bare TiN(100), reaction C7H5O2* → C7H5O* + O* at a full inhibitor layer of benzoic acid (bound by PhCOOH → C7H5O2* + ½ H2; 5.6 per nm²), 1.78 nm² cell
functional: r²SCAN+rVV10
remark: this method missed its lab check on layers' densities and losses
activation barrier: 2.73 eV